When Rb3CuO3 (space group P-1) is calculated with r2SCAN shifted to the HSE06 gap, the n (λ = 589 nm, E at 39° to a) is 1.73, the refractive index at 589 nm for light polarized nearly perpendicular to the ab plane is 2.07 and the refractive index n at 42° from [010] (λ = 589 nm) is 2.45.
When SrAlGeF (space group P4/nmm) is calculated with DFT (r2SCAN), the intraband plasma frequency is 0.89 eV, the r.m.s. Fermi speed is 2.92 ×10⁵ m/s, the λ × ρ_0 is 221 ×10⁻¹⁶ Ω m², the minimum plasma frequency is 0.09 eV, the highest plasma frequency ω_p in any direction is 1.09 eV and the ρ × λ (best axis) is 148 ×10⁻¹⁶ Ω m².
When Bi3Mn2O7 (space group P21) is calculated with r2SCAN+U, the O 2p PDOS per atom integrated over occupied states is 5.0 and the mean energy of the filled oxygen 2p states measured from the valence band edge is -3.15 eV.
When Cu(BF4)F (space group C2/c) is calculated with DFT (r2SCAN), the K_0 is 24 GPa.